Computed values

hydroxyl-covered monoclinic HfO2(-111) with OH densities of 2.3 nm⁻² (terminal) and 2.3 nm⁻² (bridging), C atom (in C3H9Si; bonded to 3 H and Si; one of 3 alike) of reacted SiMe3F (split into C3H9Si (on O) and F (on Hf)), adsorption density 0.76 nm⁻²
functional: HSE06 ΔSCF on r2SCAN+rVV10 geometries
remark: not checked against measurements; other products may be lower
core-level C 1s binding-energy shift (relative to C bonded to 3 H and Si in gaseous SiMe3F): -0.31 eV

alpha-Al2O3 (R-3c), Mg on Al's site next to Zn on Al's site, charge +1, spin 3/2, about C1 symmetry, nucleus: O with 3 Al at 1.84 to 1.96 Å and 1 Zn at 1.93 Å, 6.58 Å from the atom with the most spin
functional: HSE06
atomic p spin population ρp (PAW sphere): 0.154 electrons

N_Si close to the SiO2–Si(001) interface, 1.4 Å deep on the Si side of interface 2, 4 Si bonds at the site
functional: HSE06
remark: one site in one model; this method missed its lab check
(0/-1) charge transition level above the VBM of amorphous SiO2: 4.79 eV
Ec − E(0/-1), amorphous SiO2: 2.69 eV

carbon interstitial in the subsurface region of ZrSi2(021) (Si-terminated), axes c < a < b, 1.6 C atoms/nm², most stable site 2.58–5.16 Å below the surface
functional: r2SCAN+rVV10 on rescaled rev-vdW-DF2 geometries
remark: the same calculation in rev-vdW-DF2 missed its lab check on pure metals
absorption energy (μ_C = E(CH4) − 2 E(H2), gas-phase references, exothermic negative): 3.79 eV
energy relative to the adsorbed state C*: 2.21 eV

m-ZrO2, interstitial Zr, total spin moment of 1 μB in the +3 charge state and 0 μB in the +2 charge state
functional: HSE06
remark: such barriers missed their lab check, and real ones can be far lower
classical activation energy for electron capture at charge +3, from the CC diagram: 0.41 eV
nonradiative electron capture barrier in the Marcus approximation, charge state +3 before capture: 0.25 eV

bare β-Ga2O3(010), surface Ga atom (bonded to 3 O, and to Br of the adsorbate; 0.1 Å below the adsorbate-free surface's top heavy atom; Ga-O 1.81 to 1.87 Å, Ga-adsorbate Br 2.41 Å) beside reacted HBr (split into Br (on Ga) and H (on O)), coverage 0.73 per nm²
functional: HSE06 ΔSCF on r2SCAN+rVV10 geometries
remark: its lab check passed, but had no case like this; the surface is metastable, as it has a lower form; other products may be lower
Ga 2p3/2 CLS relative to the substrate component: 0.90 eV

gaseous Sc(NH2)(OEt)2⁻, doublet, anion of: amidodiethoxoscandium
functional: ωB97X-D3(BJ)
zero-point energy: 4.421 eV

the first transition state in the aqueous cleavage of the Si-Ge bond of Si(OH)F2-GeH3 (a cluster model of SiGe) by F⁻, 3 further explicit waters, etchant at 1 mol/L, associative path; at this point: Si-F forms
functional: B3LYP-D4/C-PCM
length of the Si–Ge bond to the leaving group: 2.372 angstrom
imaginary-mode frequency νi (magnitude): 105 cm⁻¹
Si···F distance for the bond being formed: 2.369 angstrom
forming bond–leaving group bond angle: 77 deg

zinc-blende ZnS (F-43m), Ir on Zn's site, in the growth that favours it most, with chemical potentials relative to the elements of 0 eV for Ir and -1.12 eV for Zn
functional: r2SCAN with HSE06 band edges
remark: an unsure finite-size correction; not checked against measurements
defect formation energy at the valence band maximum (q = +3): 1.02 eV

layered hexagonal AlN alloyed with Zn and Ti (8.33% and 8.33% of the cation sublattice, respectively), flat layers imposed, epitaxially strained to the (0001) plane of the wurtzite phase at 0% biaxial strain, single Al40Zn4Ti4N48 SQS
functional: LDA
remark: not checked against measurements
ΔE relative to the wurtzite film: 323.7 meV per formula unit

gaseous Mo(PH3), name: (phosphine)molybdenum
functional: G0W0@ωB97X-D3(BJ)//ωB97X-D3(BJ)
remark: not checked against measurements; a species has a lower, rearranged form
ionisation energy of occupied level 1, counted from the highest, degenerate levels grouped: 5.6 eV
ionisation energy of occupied level 2, counted from the highest, degenerate levels grouped: 7.5 eV
ionisation energy of occupied level 3, counted from the highest, degenerate levels grouped: 7.9 eV
ionisation energy of occupied level 4, counted from the highest, degenerate levels grouped: 11.6 eV
ionisation energy of occupied level 5, counted from the highest, degenerate levels grouped: 12.3 eV
ionisation energy of occupied level 6, counted from the highest, degenerate levels grouped: 14.6 eV

rutile GeO2, Ge-site Au, charge state -1, spin S = 1, roughly D2h local symmetry
functional: DD-PBE0 on HSE06 geometries
net unpaired spin on all gold atoms combined: 1.05 electrons
net unpaired spin on all germanium atoms combined: 0.02 electrons
net unpaired spin on all oxygen atoms combined: 0.93 electrons

bilayer of PtSSe (S-Pt-Se from the bottom) on PtSSe (Se-Pt-S from the bottom) in AcB CbA stacking, bottom-up stacking notation, uppercase anions
functional: r2SCAN+rVV10
remark: not checked against measurements
distance from the top atomic plane of the lower layer to the bottom atomic plane of the upper layer: 3.010 angstrom
rigid-layer shear (C) mode frequency: 13.3 cm⁻¹
interlayer breathing mode frequency in the rigid-layer approximation: 28.7 cm⁻¹

aqueous conversion of [Zn(C6H5N3)2(H2O)4]²⁺ (octahedral, singlet, ligand bound by 2 ring N, protonated at ring N ×2) to [Zn(C6H5N3)2(H2O)3]²⁺ (trigonal bipyramidal, singlet, ligand bound by 2 ring N, protonated at ring N ×2), balanced by liquid water; ligand, in any protonation state: benzotriazole
functional: LC-ωPBE-D3(BJ)/SMD//B3LYP-D4 with no outer waters
remark: not checked against measurements
ΔG° at 25 °C: 2.1 kJ/mol

monolayer SnSiSeTe adopting the SnS structure, with Si and Se located above Sn and Te, in a form with the cell's two metals shifted opposite ways, on the polar form's lattice
functional: r2SCAN
remark: not checked against measurements; the gap closes away from the polar form, so it's sensitive to the k-mesh
energy relative to the polar phase: 207.32 meV per 4-atom cell

rutile TiO2 (P42/mnm), Ti-site Ru, charge +3, spin 1/2, about Cs symmetry, nucleus: O with 3 Ti at 1.88 to 1.99 Å, 5.45 Å from the atom with the most spin, mean of 4 alike
functional: r2SCAN on HSE06 geometries
remark: in a test radical the isotropic part was over 25% off the all-electron value
¹⁷O hyperfine coupling (Axx + Ayy + Azz)/3: -1.82 MHz
anisotropic ¹⁷O hyperfine coupling constant b (A∥ = a + 2b): -0.21 MHz

CoSi (P213), randomly placed Si vacancies, 6.2 per 100 lattice sites, or 12% of the Si sites, begun with parallel moments
functional: PBEsol
remark: not fully relaxed
density of states at the Fermi level: 0.79 states/(eV atom)

CH2C(CH)NCCHN on the Co/Si-terminated (110) surface of CoSi2
functional: RPBE//rev-vdW-DF2
remark: the same calculation in rev-vdW-DF2 missed its lab check
ΔE_form with CH4, NH3 and H2 gases as the energy reference: 8.83 eV

cubic rocksalt (B1) AlN with indium and yttrium substituting 8.33% and 8.33% of the cations, respectively, zero stress, one Al40In4Y4N48 special quasirandom structure (SQS)
functional: PBEsol
remark: the same calculation in r2SCAN+rVV10 missed its lab check
energy relative to the wurtzite phase: 311.1 meV per formula unit

oxygen vacancy in amorphous In–Ga–Zn–O (In:Ga:Zn = 3:1:2), structure 5, 168 atoms per cell
functional: HISS + transition-state theory with r2SCAN prefactors
remark: a learned potential made the glass; not checked against measurements
base-10 logarithm of the diffusivity prefactor D0 in cm²/s in the +2 charge state, 100–400 °C: -1.0

amorphous In-Zn-O with In:Zn = 1:2, Zn atom (bonded to 5 O at 1.99 to 2.29 Å), quenched sample no. 6, free of defects
functional: LAK on r2SCAN geometries
remark: such values missed their lab check; a learned potential made the glass; the sign means little, as η is near 1
⁶⁷Zn quadrupole coupling constant (C_Q): 12.9 MHz

amorphous InGaZnO4, O atom (bonded to 1 In and 2 Ga; 3.03 Å from the defect) at an O vacancy with one H 3.5 Å away (charge -1; as H on metal; the missing O was bonded to 3 In and 1 Ga; the metals nearest to the vacant site are In at 1.6 Å, In at 1.8 Å, In at 2.2 Å, Zn at 3.5 Å and Ga at 3.6 Å)
functional: LAK on r2SCAN geometries
remark: such values missed their lab check; a learned potential made the glass; metals trap two of the electrons, and in HSE06 such forms are almost never as stable as charge +1
C_Q(¹⁷O): 5.83 MHz

clean Y2O3(111) (bixbyite, space group Ia-3), C atom (in C5HF6O2; bonded to 3 F and C; one of 2 alike) of reacted hexafluoroacetylacetone (enol) (split into C5HF6O2 (on Y) and H (on O)), adsorption density 0.52 nm⁻²
functional: r2SCAN+rVV10
remark: other products may be lower
distance from C to its nearest bonded F neighbour: 1.33 angstrom
max. C-F bond distance: 1.36 angstrom
C-C bond distance: 1.54 angstrom
height above the topmost non-hydrogen atom of the adsorbate-free surface: 2.4 angstrom

pristine Rh(111), band of the C-H stretch of CH bonded to two C and Rh (the lower in wavenumber of 2 such; one mode per cell) at the reacting site after the step RuCp2 → Ru(C5H5)* + C5H5*, simulation cell of 1.0 nm²
functional: rev-vdW-DF2
remark: such values missed their lab check in r2SCAN+rVV10; the product may have lower forms
harmonic normal-mode frequency: 3025 cm⁻¹

amorphous Ga-Zn oxide (Ga:Zn = 1:1), O atom (neighbours Ga at 1.93 Å (which has 4 O), Ga at 1.94 Å (4 O), Ga at 1.97 Å (4 O), Zn at 2.20 Å (4 O); 1.89 Å from the defect) at an O vacancy (charge +2; the missing O was bonded to 2 Ga and 1 Zn; nearest metals Ga at 1.7 Å, Ga at 2.0 Å, Zn at 2.3 Å, Ga at 2.6 Å and Ga at 2.7 Å), 1 eV broadening, energy scale calibrated to ZnO's measured peak
functional: LAK with a full core hole on r2SCAN geometries
remark: not checked against measurements; a learned potential made the glass
O K-edge XANES peak height (absolute cross section, peak 1 of 3): 1.32 Mb
O K-edge XAS intensity at the top of peak 2 of 3 (as a cross section): 1.06 Mb
oxygen K-edge X-ray absorption cross section at peak 3 of 3: 0.48 Mb

bilayer of GaSe-type GaInSe2 (Se-Ga-In-Se from the bottom) sliding from AbbA BaaB to AbbA CbbC stacking, bottom-up stacking notation, uppercase anions
functional: optB86b-vdW
remark: not checked against measurements
in-plane lattice constant held at the single-layer value: 3.893 angstrom
Δ(V_vac,top − V_vac,bottom): -10.3 mV
switchable vertical polarization in 2D (half the absolute difference in areal dipole density between the two states): 0.046 pC/m

rock salt ZnO with S on 4.17% of the anion sites, Zn48O46S2 cell at its equilibrium lattice parameters
functional: r2SCAN+rVV10
remark: this method missed its lab check
energy relative to the wurtzite phase: 194.5 meV per formula unit

Zn(C2H5)2 adsorbed on Mo(110) precovered with 8.0 Cl per nm², 1.12 nm² cell
functional: RPBE//rev-vdW-DF2
remark: a rough estimate, and no saddle
energy barrier for the molecule to penetrate the adlayer, relative to the gas phase: 1.70 eV

a-InGaZnO (In:Ga:Zn = 5:1:3), hydroxyl's O at interstitial H (charge +1)
functional: r2SCAN with half a core hole
remark: such values missed their lab check; a learned potential made the glass; some sites aren't minima in HSE06; some sites include a lasting rearrangement of the glass
E_onset(defect) − E_onset(defect-free) for the O K edge of the same atom, averaged over 25 sites: 2.01 eV
edge-onset shift ΔE in the O K-edge absorption spectrum versus the same atom in the defect-free host, lowest of 25 sites: 1.36 eV
shift of the O K-edge absorption threshold with respect to the same atom in the absence of the defect, maximum across 25 sites: 2.50 eV
site-to-site variation in the shift of the oxygen K-edge onset (1σ, 25 sites): 0.31 eV
O K-edge XAS onset shift vs. the same atom without the defect (mean of the 8 sites with 2 In and 1 Zn nearest neighbors): 2.09 eV
O K-edge XANES onset-energy shift relative to the defect-free host at the same atom, averaged over the 7 sites coordinated by 3 In: 1.81 eV

amorphous In-Ga-O with In:Ga = 1:2, O atom (bonded to 3 In and 1 Ga; 3.91 Å from the defect) at an O vacancy (charge +2; the missing O was bonded to 3 In and 1 Ga; nearest metals Ga at 2.3 Å, In at 2.3 Å, In at 2.4 Å, In at 2.7 Å and Ga at 2.9 Å)
functional: HSE06 on r2SCAN geometries
remark: such values missed their lab check; a learned potential made the glass
C_Q(¹⁷O): -3.30 MHz

C on Si's site with added F near the interface of SiO2 on the polar faces of 4H-SiC, 0.8 Å into the 4H-SiC from interface 1, the Si face, (0001), of 4H-SiC against SiO2
functional: TASK
remark: one site in one model; the same calculation in HSE06 missed its lab check
thermodynamic charge-state transition energy (+1/0) measured from the valence band top of 4H-SiC: 0.89 eV

initially bare Si(111), with adatoms and rest atoms (2×2), after adsorbing 5.9 HCl per nm², 1.53 nm² cell
functional: HSE06//r2SCAN+rVV10
remark: a rebuilt layer, which a real surface needn't reach; r2SCAN+rVV10 missed its lab check on level shifts
modification-induced vacuum level shift, measured against the potential deep inside the slab: 0.46 eV